DFT results

crystal, case, theory, remark, ¹⁷O quadrupole coupling C_Q (eQV_zz/h) [MHz], asymmetry parameter of the nuclear quadrupole interaction
non-crystalline InGaZnO4, "O atom (of a hydroxyl; neighbours In at 2.13 Å (which has 5 O), In at 2.17 Å (6 O); H at 0.985 Å; 0.98 Å from the defect) at an O vacancy holding two H (charge 0; as one H on metal and a hydroxyl; the missing O was bonded to 3 In; nearest metals In at 2.0 Å, In at 2.1 Å, In at 2.3 Å, Zn at 3.0 Å and Zn at 3.2 Å)", r2SCAN meta-GGA, "such values missed their lab check; a learned potential made the glass; it may ionize in a larger cell; includes a lasting rearrangement of the glass; the sign means little, as η is near 1", -4.28, 0.93